Relaxed structures from a DFT study of one Br atom on free-standing graphene with a divacancy whose 4 rim atoms are replaced by N

They can include metastable forms, forms that only their symmetry keeps from distorting, and reference structures, such as a clean host or a free molecule. Many lattices were held, and may come from another functional. Learned potentials proposed many of the starting structures, and made any amorphous part.

A sheet (1 Br, 66 C and 4 N atoms, net moment 1 μB), relaxed in r2SCAN+rVV10:
71
Lattice="14.7365 0 0 -7.3683 12.7622 0 0 0 14" pbc="T T F"
N 7.939 10.94 5.636
N 5.499 12.354 5.64
C 6.791 10.282 5.67
C 5.504 11.028 5.669
C 9.223 0.346 5.843
C 11.716 0.282 5.774
C 4.298 6.03 5.848
C 6.761 6.021 5.834
C 9.217 6.014 5.84
C 3.068 6.739 5.844
C 5.528 6.735 5.825
C 7.984 6.722 5.818
C 10.437 6.737 5.839
C 5.521 8.148 5.792
C 7.97 8.145 5.783
C -4.317 8.163 5.824
C -1.87 8.174 5.846
C 0.595 8.165 5.844
C 3.063 8.157 5.821
C -3.106 8.888 5.833
C -0.636 8.876 5.847
C 1.828 8.867 5.826
C 4.29 8.859 5.793
C 6.746 8.856 5.758
C 9.184 8.865 5.789
C -5.621 10.292 5.754
C -3.141 10.323 5.85
C 1.824 10.278 5.819
C 4.292 10.276 5.762
C -4.38 11.039 5.846
C 0.594 10.992 5.844
C 3.063 10.978 5.789
C 3.079 12.389 5.803
C 4.287 0.38 5.923
C 6.754 0.358 5.876
C 11.74 1.728 5.884
C 4.304 1.791 5.933
C 6.771 1.775 5.881
C 9.245 1.758 5.855
C 10.502 2.446 5.874
C 5.543 2.491 5.9
C 8.01 2.472 5.867
C -1.82 3.901 5.915
C 0.62 3.91 5.933
C 3.078 3.912 5.911
C 5.538 3.901 5.882
C 8.001 3.891 5.864
C 10.469 3.879 5.879
C -0.606 4.621 5.915
C 1.847 4.62 5.896
C 4.304 4.613 5.88
C 6.77 4.602 5.86
C 9.234 4.593 5.862
C 11.681 4.603 5.875
C -3.072 6.029 5.856
C -0.62 6.043 5.88
C 1.838 6.033 5.864
C 0.605 6.746 5.862
C -1.853 6.752 5.859
C -0.646 10.296 5.854
C -1.881 11.01 5.87
C -1.857 12.422 5.887
C 0.612 12.41 5.855
C -4.353 12.487 5.941
N 1.868 0.423 6.048
C 1.869 1.746 6.041
C 3.079 2.498 5.957
C 12.97 2.476 5.983
N -0.576 1.85 6.141
C 0.589 2.49 6.054
Br 14.15 0.597 8.364

A sheet (1 Br, 66 C and 4 N atoms, net moment 0.9 μB), relaxed in r2SCAN+rVV10:
71
Lattice="14.7365 0 0 -7.3683 12.7622 0 0 0 14" pbc="T T F"
N 1.851 0.423 5.426
C 1.848 1.74 5.493
N -0.585 1.829 5.453
C 0.561 2.487 5.493
C -4.366 12.486 5.541
C 9.208 0.342 5.644
C 4.272 0.377 5.579
C 6.738 0.355 5.623
C 11.732 1.726 5.626
C 4.293 1.786 5.585
C 6.756 1.772 5.62
C 9.232 1.754 5.64
C 10.491 2.442 5.63
C 3.062 2.493 5.596
C 5.527 2.486 5.605
C 7.997 2.468 5.632
C 12.972 2.475 5.554
C -1.833 3.901 5.59
C 0.606 3.912 5.57
C 3.061 3.913 5.598
C 5.522 3.897 5.617
C 7.987 3.887 5.632
C 10.457 3.875 5.622
C -0.619 4.621 5.587
C 1.832 4.62 5.589
C 4.288 4.609 5.611
C 6.754 4.597 5.631
C 9.22 4.588 5.632
C 11.668 4.602 5.618
C -3.086 6.028 5.628
C -0.634 6.045 5.611
C 1.823 6.032 5.611
C 4.282 6.026 5.625
C 6.745 6.016 5.641
C 9.203 6.011 5.64
C 0.59 6.745 5.618
C 3.053 6.735 5.627
C 5.512 6.729 5.641
C 10.421 6.735 5.637
C -1.868 6.752 5.625
C -4.333 8.16 5.643
C -1.885 8.174 5.632
C 0.58 8.163 5.63
C 3.047 8.152 5.643
C -3.121 8.888 5.638
C -0.652 8.875 5.63
C 1.812 8.864 5.641
C -3.155 10.322 5.624
C -0.661 10.293 5.627
C 1.807 10.274 5.649
C -4.396 11.04 5.617
C -1.896 11.008 5.615
C 0.579 10.989 5.636
C -1.872 12.42 5.609
C 0.597 12.406 5.634
C 11.703 0.276 5.695
C 7.969 6.717 5.65
C 5.504 8.142 5.66
C 7.955 8.14 5.67
C 6.73 8.849 5.683
C 4.274 8.852 5.661
C 9.168 8.862 5.665
C -5.638 10.29 5.69
C 4.273 10.267 5.684
C 3.046 10.974 5.67
C 3.064 12.384 5.667
C 6.773 10.274 5.752
N 7.92 10.935 5.785
C 5.486 11.017 5.752
N 5.484 12.34 5.787
Br 2.966 2.6 8.574

A sheet (1 Br, 66 C and 4 N atoms), relaxed in r2SCAN+rVV10:
71
Lattice="14.7365 0 0 -7.3683 12.7622 0 0 0 14" pbc="T T F"
Br -0.001 0 6.992
C 9.217 0.346 7.003
C 11.683 0.298 6.998
C 4.299 0.378 7.001
C 6.752 0.357 7.004
N 1.942 0.481 6.992
C 11.733 1.734 6.998
C 1.891 1.849 6.997
C 4.318 1.799 7.003
C 6.772 1.772 7.004
C 9.241 1.763 7.003
N -0.557 1.923 6.994
C 3.103 2.538 7.002
C 5.545 2.489 7.005
C 8.008 2.474 7.004
C 10.485 2.454 7.001
C 12.951 2.494 6.998
C 0.653 2.563 6.998
C -1.824 3.913 7.001
C 3.09 3.94 7.006
C 5.541 3.906 7.007
C 8 3.889 7.005
C 10.462 3.877 7.002
C 0.644 3.958 7.003
C -0.604 4.64 7.003
C 1.865 4.648 7.007
C 4.319 4.621 7.009
C 6.768 4.6 7.007
C 9.229 4.59 7.004
C 11.677 4.606 7.002
C -3.069 6.028 7.003
C -0.619 6.048 7.005
C 4.299 6.026 7.01
C 6.756 6.01 7.007
C 9.219 6.011 7.004
C 1.84 6.052 7.008
C 3.066 6.737 7.01
C 5.525 6.711 7.008
C 7.985 6.715 7.005
C 10.434 6.735 7.003
C -1.854 6.752 7.004
C 0.609 6.753 7.007
C 3.047 8.142 7.008
C 5.5 8.115 7.006
C 7.969 8.122 7.002
C -4.312 8.157 7.002
C -1.864 8.173 7.004
C 0.597 8.163 7.007
C 4.275 8.823 7.006
C 6.722 8.805 7.002
C 9.189 8.85 7
C -3.096 8.886 7.002
C -0.635 8.874 7.005
C 1.824 8.857 7.007
C 4.262 10.225 7.002
C 6.712 10.199 6.997
C -5.586 10.269 6.996
C -3.12 10.309 7
C -0.642 10.289 7.004
C 1.821 10.274 7.005
N 7.922 10.839 6.99
C 5.474 10.914 6.997
C -4.368 11.029 6.997
C -1.876 11 7.002
C 0.594 10.991 7.004
C 3.047 10.964 7.003
N 5.424 12.282 6.993
C -1.852 12.417 7.002
C 0.613 12.405 7.004
C 3.067 12.384 7.001
C -4.318 12.464 6.997
